At the DFT (PBEsol) level, Ga2AlBP3Sb [P3m1] (-0.75% biaxial strain in the (0001) plane) shows a density of states N(E) averaged over approximately E_F ± 0.2 eV of 0.171 states/eV per atom, a strain energy per atom of 1.064 meV/atom and a half-trace of the in-plane stress tensor (compression negative) of -1.168 GPa.